Simulation summary

## freestanding (011)-oriented monoclinic HfO2 (P21/c) thin film with a thickness of 8 cation layers, with 5 H2O taken up on each face per 37 Å² cell
r2SCAN+rVV10 results
remark: not checked against measurements
avg. bond length of surface O (CN = 3): 2.08 Å
average q_Bader of surface O bound to 3 cations: -1.30 e
⟨dM–OH⟩ for 1-coordinate surface OH: 2.08 Å
average net charge from Bader analysis of surface OH coordinated to 1 metal center: -0.69 e
mean cation–OH bond distance for 2-fold coordinated OH at the surface: 2.14 Å
mean Bader charge of surface μ_2-OH: -0.68 e